Simulation summary

We ran HSE06 ΔSCF on r²SCAN+rVV10 geometries on a Mo atom (in C8H20MoN3; bonded to 3 N, and to O of the surface) of the adsorbed product of the step O-Mo(NtBu)2(NMe2)* + NH3 → O-Mo(NtBu)2(NH2)* + HNMe2 (earlier: Mo(NtBu)2(NMe2)2 binds at O-H and loses NMe2 as HNMe2) on α-cristobalite SiO₂(101) surface with 4.9 single silanol groups per nm² (0.61 nm⁻² coverage) (remark: its lab check passed, but had no case like this; its calibration, in a metal, may not carry over; the product may have lower forms; less sure for a transition metal in a compound) and found that its binding energy Eb of the molybdenum 3d5/2 level with respect to the vacuum level of the surface without adsorbates (calibrated to one measured line) is 237.10 eV.